At the r²SCAN level, La3Cu3Ga8 in Immm shows a reflectance at 450 nm of 60 %, a reflectance at 550 nm of 61 %, a reflectance at 633 nm of 61 % and a reflectance at 650 nm of 61 %.
According to r²SCAN+rVV10, La4SbAs3 in Pmmm has an interband contribution to ε_2 at 0.5 eV of 8.7, an interband contribution to ε_2 at 0.75 eV of 11, an interband contribution to ε_2 at 1 eV of 9.8, an interband contribution to ε_2 at 1.25 eV of 9.2, an interband contribution to ε_2 at 1.5 eV of 9.3 and an interband contribution to ε_2 at 2 eV of 8.3.
At the r²SCAN level, Ir9RuCr2 in No. 123 shows a magnetic moment of 0.00 Bohr magnetons per atom.
According to r²SCAN+rVV10, SnCdSbAs in No. 24 has a V/N of 31.1 Å^3/atom.
At the r²SCAN level, Al6Ag2Cu in No. 71 shows an interband contribution to ε_2 at 0.5 eV of 61, an interband contribution to ε_2 at 0.75 eV of 20, an interband contribution to ε_2 at 1 eV of 7.9, an interband contribution to ε_2 at 1.25 eV of 4.5, an interband contribution to ε_2 at 1.5 eV of 4.6 and an interband contribution to ε_2 at 2 eV of 7.9.
At the r²SCAN+rVV10 level, C10H12Br4N2Pb in No. 12 shows an E_f of -0.24 eV per atom.
At the r²SCAN level, B20-type RhGe shows a V_zz(Rh) of 2.16 ×10²¹ V/m², an electric field gradient asymmetry η at the rhodium nucleus of 0.00, a V_zz(Ge) of -12.2 ×10²¹ V/m², an electric field gradient asymmetry η at the germanium nucleus of 0.00, an absolute value of eQV_zz/h at the germanium nucleus of 57.7 MHz and a highest NQR transition frequency for Ge of 9.62 MHz.
According to r²SCAN, Cu3SrLi4F12 in No. 204 has an energy separation between the spin-up and spin-down valence-band maxima of 0.24 eV.
At the r²SCAN+rVV10 level, K3Ac2NpSe6 in C2/m shows a magnetic moment of 0.00 Bohr magnetons per atom.
According to r²SCAN, InZnPtPd in No. 216 has an interband contribution to ε_2 at 3 eV of 5.7 and an interband contribution to ε_2 at 5 eV of 7.8.
At the r²SCAN level, Ir2SrGeSi in No. 129 shows a reflectance at 450 nm of 48 %, a reflectance at 550 nm of 50 %, a reflectance at 633 nm of 60 % and a reflectance at 650 nm of 61 %.
At the r²SCAN level, GaZnPtMn in No. 119 shows a reflectance trough wavelength of 720 nm and a dip reflectance of 51 %.